First-principles data

rev-vdW-DF2 predicts that CH3CHC adsorbed on Ru(10-11) has a shortest C-Ru distance (adsorbate C, surface Ru) of 2.12 Å, a r_max(C–C), adsorbate-internal bonds of 1.51 Å and a C–H bond distance in the adsorbate of 1.10 Å.